Calculated properties

When LiCuHfBr6 (R3) is calculated with SCAN (remark: doubtful: it includes the strain energy of another functional's geometry), the mixing enthalpy with respect to R-3 Cu2HfBr6 and R-3 Li2HfBr6 is 3.088 meV/atom.